First-principles data

* amorphous SiO2 between W(110) electrodes with 1.8 more O per nm², O atom (bonded to 1 Si at 1.66 Å and 3 W at 2.12 to 2.34 Å; 2.8 Å from the defect's centre; 1.5 Å outside the electrode's outer plane) at interstitial O (1.2 Å outside the electrode's outer plane) in a stack: r²SCAN ΔSCF (remark: atoms' shifts narrowly missed their lab check; one small model of the interface; the stack has a lower, rebuilt form; the shift's zero is unsure by a few tenths of an eV) core-level O 1s binding-energy shift (relative to the mean line 3 to 5.5 Å from the metal in the amorphous SiO2 without the defect) -0.69 eV
* α-cristobalite SiO2 (101) with silanol number αOH = 4.9 nm⁻² (single silanols), O atom (in CrHO3; bonded to Cr; one of 2 alike) of the adsorbed product of the step O-CrO2Cl* + H2O → O-CrO2(OH)* + HCl (earlier: CrO2Cl2 binds at O-H and loses Cl as HCl), adsorbate coverage of 0.61 per nm²: HSE06 ΔSCF on r²SCAN+rVV10 geometries (remark: not checked against measurements; the product may have lower forms; less sure, as electrons probably drifted into a level that the hole pulls down) core-level O 1s binding-energy shift (relative to O bonded to Cr in gaseous CrO2Cl2) -1.46 eV
* amorphous In-Ga oxide (In:Ga = 1:5), O atom (neighbours Ga at 1.88 Å (which has 4 O), Ga at 1.88 Å (4 O), Ga at 1.94 Å (4 O); 2.22 Å from the defect) at an O vacancy (charge +2; the missing O was bonded to 2 In and 2 Ga; nearest metals Ga at 1.7 Å, Ga at 2.2 Å, In at 2.5 Å, In at 2.9 Å and Ga at 3.1 Å): LAK ΔSCF on r²SCAN geometries (remark: not checked against measurements; a learned potential made the glass; includes a lasting rearrangement of the glass; without the cell's charged background, about 0.2 eV higher per unit of positive charge) core-level O 1s binding-energy shift (relative to its element's mean in the defect-free film) 1.13 eV
* amorphous In-Ga-Zn oxide (In:Ga:Zn = 2:1:3), O atom (of a hydroxyl; neighbours Ga at 1.83 Å (which has 4 O), Zn at 2.11 Å (5 O), In at 2.47 Å (4 O); H at 1.015 Å; 1.02 Å from the defect) at interstitial H (charge -1; as a hydroxyl; nearest metals Ga at 2.3 Å, Zn at 2.6 Å, Ga at 2.6 Å, In at 2.8 Å and In at 2.8 Å): LAK ΔSCF on r²SCAN geometries (remark: a learned potential made the glass; metals trap two of the electrons, and in HSE06 such forms are almost never as stable as charge +1; includes a lasting rearrangement of the glass; without the cell's charged background, about 0.2 eV higher per unit of positive charge) core-level O 1s binding-energy shift (relative to its element's mean in the defect-free film) 0.90 eV
* amorphous indium gallium zinc oxide with an atomic ratio of In:Ga:Zn = 2:3:1, O atom (of a hydroxyl; neighbours Zn at 2.02 Å (which has 4 O), In at 2.19 Å (6 O), In at 2.25 Å (6 O); H at 1.017 Å; 1.02 Å from the defect) at interstitial H (charge +1; as a hydroxyl; nearest metals Ga at 2.5 Å, In at 2.6 Å, Zn at 2.7 Å, In at 2.8 Å and Ga at 2.8 Å): r²SCAN ΔSCF (remark: a learned potential made the glass; without the cell's charged background, about 0.2 eV higher per unit of positive charge) core-level O 1s binding-energy shift (relative to its element's mean in the defect-free film) 1.16 eV
* bilayer of a-HfO2 on top of a-SiO2, added O atom (bonded to 1 Si at 1.60 Å and 1 Hf at 1.96 Å with an angle of 128°; 1.4 Å into the amorphous SiO2 from the interface) at interstitial O (charge -2; 1.4 Å into the amorphous SiO2 from the interface) in a stack: PBEsol ΔSCF on HSE06 geometries (remark: atoms' shifts narrowly missed their lab check; one small model of the interface; includes a wider rearrangement of the stack; includes this model's interface dipole) core-level O 1s binding-energy shift (relative to the mean line inside the amorphous HfO2 without the defect) 0.31 eV, initial-state part of the O 1s shift (relative to the mean line inside the amorphous HfO2 without the defect) -0.55 eV, final-state (screening) part of the O 1s shift (relative to the mean line inside the amorphous HfO2 without the defect) 0.86 eV
* amorphous indium gallium zinc oxide with an atomic ratio of In:Ga:Zn = 3:1:1, O atom (neighbours In at 2.11 Å (which has 5 O), In at 2.16 Å (5 O), In at 2.26 Å (5 O), In at 2.52 Å (6 O)), sample 8, generated by quenching, no defect introduced: HSE06 ΔSCF on r²SCAN geometries (remark: not checked against measurements; a learned potential made the glass) core-level O 1s binding-energy shift (relative to its element's mean in the defect-free film) 0.01 eV
* a-In-Ga-O (cation ratio In:Ga = 1:1), O atom (of those within 4 Å) whose 1s level changes most at an O vacancy (charge +2): LAK ΔSCF on r²SCAN geometries (remark: not checked against measurements; a learned potential made the glass; without the cell's charged background, about 0.2 eV higher per unit of positive charge; some sites aren't minima in HSE06; some sites include a lasting rearrangement of the glass) core-level O 1s binding-energy shift (relative to its element's mean in the defect-free film, mean over the 9 sites where it's bonded to 3 In and 1 Ga) 0.40 eV, core-level O 1s binding-energy shift (relative to its element's mean in the defect-free film, mean over the 3 sites where it's bonded to 4 In) 0.18 eV, core-level O 1s binding-energy shift (relative to its element's mean in the defect-free film, mean over the 9 sites where it's bonded to 1 In and 2 Ga) 0.33 eV
* aminated monoclinic HfO2(001), with 3.8 bridging NH2 and 3.8 bridging OH per nm², O atom (bonded to H and C, and to Hf of the surface; accepting an H bond from N, donating an H bond to O) of intact adsorbed MeOH, coverage 0.95 per nm²: HSE06 ΔSCF on r²SCAN+rVV10 geometries (remark: not checked against measurements; the surface is metastable, as it has a lower form) core-level O 1s binding-energy shift (relative to O bonded to H and C in gaseous MeOH) -0.94 eV
* rutile GeO2, Sb replacing Ge next to the Ge vacancy, charge -3, atom: O with 2 Ge at 1.75 to 1.76 Å, 2.0 Å from the defect: PBEsol ΔSCF on r²SCAN geometries (remark: such values missed their lab check) core-level O 1s binding-energy shift (relative to the perfect crystal) -2.53 eV
* alpha-Al2O3, Ga replacing Al next to interstitial Cu, charge +1, atom: O with 3 Al at 1.85 to 1.98 Å and 1 Ga at 1.87 Å, 1.9 Å from the defect: HSE06 ΔSCF on r²SCAN geometries (remark: such values missed their lab check) core-level O 1s binding-energy shift (relative to the perfect crystal) 0.51 eV
* a-In-Zn-O (cation ratio In:Zn = 2:1), O atom (of a hydroxyl; neighbours In at 2.19 Å (which has 6 O), In at 2.23 Å (5 O), In at 2.23 Å (5 O); H at 0.986 Å; 0.99 Å from the defect) at interstitial H (charge +1; as a hydroxyl; nearest metals Zn at 2.3 Å, In at 2.6 Å, In at 2.7 Å, In at 2.7 Å and In at 2.8 Å): r²SCAN ΔSCF (remark: a learned potential made the glass; the structure isn't a minimum in HSE06; without the cell's charged background, about 0.2 eV higher per unit of positive charge) core-level O 1s binding-energy shift (relative to its element's mean in the defect-free film) 1.42 eV
* SiO2/Si(001) stack (structure 3), O atom (bonded to 2 Si at 1.62 to 1.65 Å with an angle of 134°; 3.0 Å from the defect's centre; 1.3 Å into the amorphous SiO2 from the interface) at a Si dangling bond (backed by three Si, a centre of the Pb family) with B in place of the Si (charge 0; 1.2 Å into the Si from the interface) in a stack: HSE06 ΔSCF (remark: atoms' shifts narrowly missed their lab check; one small model of the interface) core-level O 1s binding-energy shift (relative to the mean line inside the amorphous SiO2 without the defect) -0.80 eV
* amorphous In-Ga-Zn oxide (In:Ga:Zn = 2:1:2), O atom (neighbours Zn at 1.96 Å (which has 4 O), Ga at 2.04 Å (5 O), In at 2.11 Å (6 O), Zn at 2.24 Å (5 O); 3.94 Å from the defect) at an O vacancy holding two H (charge 0; as two H on metals; the missing O was bonded to 2 In and 1 Zn; nearest metals Zn at 2.0 Å, In at 2.1 Å, Zn at 2.9 Å, In at 3.1 Å and Zn at 3.4 Å): r²SCAN ΔSCF (remark: not checked against measurements; a learned potential made the glass; includes a lasting rearrangement of the glass) core-level O 1s binding-energy shift (relative to its element's mean in the defect-free film) -0.37 eV
* a-In-Zn-O (cation ratio In:Zn = 1:5), O atom (neighbours Zn at 1.94 Å (which has 4 O), Zn at 1.99 Å (4 O), In at 2.11 Å (5 O), In at 2.30 Å (5 O); 2.43 Å from the defect) at an O vacancy holding one H (charge +1; as H on metal; the missing O was bonded to 2 In and 2 Zn; nearest metals Zn at 2.0 Å, In at 2.2 Å, Zn at 2.3 Å, In at 2.4 Å and In at 2.8 Å): HSE06 ΔSCF on r²SCAN geometries (remark: not checked against measurements; a learned potential made the glass; without the cell's charged background, about 0.2 eV higher per unit of positive charge) core-level O 1s binding-energy shift (relative to its element's mean in the defect-free film) 0.36 eV
* bilayer of a-Al2O3 on top of a-InGaZn4O7, O atom (bonded to 3 In at 2.07 to 2.15 Å; 2.4 Å from the defect's centre; 2.6 Å into the amorphous InGaZn4O7 from the interface) at an O vacancy (charge 0; 1.4 Å into the amorphous InGaZn4O7 from the interface) in a stack: PBEsol ΔSCF on HSE06 geometries (remark: atoms' shifts narrowly missed their lab check; one small model of the interface) core-level O 1s binding-energy shift (relative to the mean line inside the amorphous InGaZn4O7 without the defect) -0.43 eV, initial-state part of the O 1s shift (relative to the mean line inside the amorphous InGaZn4O7 without the defect) -0.18 eV, final-state (screening) part of the O 1s shift (relative to the mean line inside the amorphous InGaZn4O7 without the defect) -0.25 eV
* pristine GaAs (110) facet, O atom (bonded to C and Al, and to Ga of the surface) of intact adsorbed AlMe2(OiPr), adsorbate coverage of 0.74 per nm²: r²SCAN ΔSCF on r²SCAN+rVV10 geometries (remark: not checked against measurements) core-level O 1s binding-energy shift (relative to O bonded to C and Al in gaseous AlMe2(OiPr)) -0.19 eV, initial-state part of the O 1s shift (relative to O bonded to C and Al in gaseous AlMe2(OiPr)) 1.88 eV, final-state (screening) part of the O 1s shift (relative to O bonded to C and Al in gaseous AlMe2(OiPr)) -2.07 eV
* rutile TiO2 [P4_2/mnm], Al replacing Ti next to the O vacancy, charge +1, atom: O with 1 Al at 1.87 Å and 2 Ti at 1.93 to 1.98 Å, 1.9 Å from the defect: HSE06 ΔSCF on r²SCAN geometries (remark: such values missed their lab check) core-level O 1s binding-energy shift (relative to the perfect crystal) 0.02 eV
* Ga2O3 in the amorphous phase, O atom (neighbours Ga at 1.85 Å (which has 4 O), Ga at 1.85 Å (5 O), Ga at 2.06 Å (4 O); 2.12 Å from the defect) at an O vacancy holding two H (charge 0; as two H on metals; the missing O was bonded to 3 Ga; nearest metals Ga at 1.6 Å, Ga at 2.0 Å, Ga at 2.1 Å, Ga at 3.0 Å and Ga at 3.6 Å): LAK ΔSCF on r²SCAN geometries (remark: not checked against measurements; a learned potential made the glass) core-level O 1s binding-energy shift (relative to its element's mean in the defect-free film) -0.23 eV
* amorphous HfO2 on monolayer MoS2, O atom (bonded to 3 Hf at 2.03 to 2.19 Å; 4.4 Å from the defect's centre; 6.6 Å into the amorphous HfO2 from the interface) at an O vacancy (charge +2; 5.1 Å into the amorphous HfO2 from the interface) in a stack: PBEsol ΔSCF on HSE06+D3(BJ) geometries (remark: atoms' shifts narrowly missed their lab check; one small model of the interface; includes a wider rearrangement of the stack) core-level O 1s binding-energy shift (relative to the mean line inside the amorphous HfO2 without the defect) 0.34 eV, initial-state part of the O 1s shift (relative to the mean line inside the amorphous HfO2 without the defect) 0.36 eV, final-state (screening) part of the O 1s shift (relative to the mean line inside the amorphous HfO2 without the defect) -0.02 eV
* bare monoclinic ZrO2(001), O atom (in CH3O; bonded to C, and to 2 Zr of the surface) of reacted MeOH (split into CH3O (on Zr) and H (on O)), coverage 0.93 per nm²: r²SCAN ΔSCF on r²SCAN+rVV10 geometries (remark: not checked against measurements; the surface is metastable, as it has a lower form; other products may be lower) core-level O 1s binding-energy shift (relative to O bonded to H and C in gaseous MeOH) -2.17 eV, initial-state part of the O 1s shift (relative to O bonded to H and C in gaseous MeOH) 0.75 eV, final-state (screening) part of the O 1s shift (relative to O bonded to H and C in gaseous MeOH) -2.92 eV
* a-In-Zn-O (cation ratio In:Zn = 1:2), O atom (neighbours Zn at 1.96 Å (which has 5 O), Zn at 1.97 Å (4 O), In at 2.13 Å (6 O), In at 2.25 Å (6 O)), sample 5, generated by quenching, no defect introduced: r²SCAN ΔSCF (remark: not checked against measurements; a learned potential made the glass) core-level O 1s binding-energy shift (relative to its element's mean in the defect-free film) -0.47 eV
* Pt(111)/monoclinic HfO2(010)/Pt(111) stack, O atom (bonded to 1 Si at 1.68 Å and 2 Hf at 2.06 to 2.17 Å; bonded to the added Si; 3.9 Å into the monoclinic HfO2(010) from the electrode's outer plane) at Si on Hf's site (3.2 Å into the monoclinic HfO2(010) from the electrode's outer plane) in a stack: LAK ΔSCF on r²SCAN geometries (remark: atoms' shifts narrowly missed their lab check; one small model of the interface; atoms move off their sites; the shift's zero is unsure by a few tenths of an eV) core-level O 1s binding-energy shift (relative to the mean line 3 to 5.5 Å from the metal in the monoclinic HfO2(010) without the defect) 0.68 eV
* cubic Cu2O [Pn-3m], Mg replacing Cu next to the O vacancy, charge -1, atom: O with 1 Mg at 1.90 Å and 3 Cu at 1.90 to 2.23 Å, part of the defect: r²SCAN ΔSCF (remark: such values missed their lab check) core-level O 1s binding-energy shift (relative to the perfect crystal) -3.01 eV, initial-state part of the O 1s shift (relative to the perfect crystal) -2.73 eV, final-state (screening) part of the O 1s shift (relative to the perfect crystal) -0.28 eV
* bare Si0.5Ge0.5(100), with buckled dimers (p(2×2)), O atom (bonded to O, and to Ge of the surface) of intact adsorbed O3, coverage 0.82 per nm²: HSE06 ΔSCF on r²SCAN+rVV10 geometries (remark: not checked against measurements; one random arrangement of the alloy; at best metastable, as a reacted form is lower; less sure, as electrons probably drifted into a level that the hole pulls down) core-level O 1s binding-energy shift (relative to O bonded to O in gaseous O3) -5.05 eV
* amorphous indium gallium zinc oxide with an atomic ratio of In:Ga:Zn = 1:3:6, O atom (neighbours Zn at 1.87 Å (which has 4 O), Zn at 1.90 Å (4 O), Zn at 1.93 Å (4 O); 2.41 Å from the defect) at an O vacancy holding one H (charge +1; as H on metal; the missing O was bonded to 1 Ga and 3 Zn; nearest metals Zn at 1.7 Å, Zn at 2.1 Å, Ga at 2.7 Å, Zn at 2.7 Å and Ga at 3.5 Å): HSE06 ΔSCF on r²SCAN geometries (remark: not checked against measurements; a learned potential made the glass; without the cell's charged background, about 0.2 eV higher per unit of positive charge) core-level O 1s binding-energy shift (relative to its element's mean in the defect-free film) -0.25 eV
* a-In-Ga-O (cation ratio In:Ga = 1:2), hydroxyl's O at interstitial H (charge -1; with two electrons trapped on metals): HSE06 ΔSCF on r²SCAN geometries (remark: a learned potential made the glass; without the cell's charged background, about 0.2 eV higher per unit of positive charge; some sites may ionize in a larger cell; some sites aren't minima in HSE06; most sites include a lasting rearrangement of the glass; most sites are probably less stable than at charge +1) core-level O 1s binding-energy shift (relative to its element's mean in the defect-free film, mean over the 11 sites where it's bonded to 1 In and 1 Ga) 0.84 eV, core-level O 1s binding-energy shift (relative to its element's mean in the defect-free film, mean over the 7 sites where it's bonded to 1 In and 2 Ga) 1.05 eV
* bare Mo(110) surface, O atom (bonded to C and Hf, and to Mo of the surface; one of 3 alike) of intact adsorbed Hf(OEt)4, adsorbate coverage of 0.65 per nm²: RPBE ΔSCF on r²SCAN+rVV10 geometries (remark: not checked against measurements) core-level O 1s binding-energy shift (relative to O bonded to C and Hf in gaseous Hf(OEt)4, a mean over 4 such atoms, after adding the adsorbate-free surface's work function) -0.61 eV
* amorphous InGaZnO4 cooled from the melt at 3 K/ps, O atom (of those within 4 Å) whose 1s level changes most at an O vacancy holding two H (charge 0): LAK ΔSCF on r²SCAN geometries (remark: not checked against measurements; a learned potential made the glass; some sites include a lasting rearrangement of the glass) core-level O 1s binding-energy shift (relative to its element's mean in the defect-free film, mean over 8 sites) -0.16 eV, core-level O 1s binding-energy shift (relative to its element's mean in the defect-free film, lowest of 8 sites) -0.68 eV, core-level O 1s binding-energy shift (relative to its element's mean in the defect-free film, highest of 8 sites) 0.29 eV, scatter (1σ) of the core-level O 1s binding-energy shift (over 8 sites) 0.37 eV
* F–Si(100)(2×1) with one Si–F bond per dimer atom, O atom (in O2Ru; bonded to Ru, and to Si of the surface) of reacted RuO4 (split into O2Ru (on Si) and 2 × O (on Si)), adsorbate coverage of 0.85 per nm²: PBEsol ΔSCF on r²SCAN+rVV10 geometries (remark: not checked against measurements; other products may be lower; less sure, as electrons probably drifted into a level that the hole pulls down) core-level O 1s binding-energy shift (relative to O bonded to Ru in gaseous RuO4) -2.34 eV
* Al2O3 (amorphous) on Ga2O3(-201) (β phase), O atom (bonded to 3 Ga at 1.82 to 1.98 Å; 4.4 Å from the defect's centre; 5.9 Å into the β-Ga2O3 from the interface) at an O vacancy with added 2 H (charge +4; 2.5 Å into the β-Ga2O3 from the interface) in a stack: HSE06 ΔSCF (remark: atoms' shifts narrowly missed their lab check; one small model of the interface; the glass has partly ordered; includes a wider rearrangement of the stack; atoms move off their sites; the passivant doesn't stay bonded at the defect) core-level O 1s binding-energy shift (relative to the mean line inside the β-Ga2O3 without the defect) 0.62 eV
* a-In-Ga-O (cation ratio In:Ga = 3:1), O atom (of a hydroxyl; neighbours In at 2.15 Å (which has 3 O), In at 2.20 Å (6 O); H at 1.028 Å; 1.03 Å from the defect) at interstitial H (charge -1; as a hydroxyl; nearest metals In at 2.6 Å, In at 2.6 Å, In at 2.9 Å, In at 3.2 Å and In at 3.5 Å): LAK ΔSCF on r²SCAN geometries (remark: a learned potential made the glass; metals trap two of the electrons, and in HSE06 such forms are almost never as stable as charge +1; without the cell's charged background, about 0.2 eV higher per unit of positive charge) core-level O 1s binding-energy shift (relative to its element's mean in the defect-free film) 0.67 eV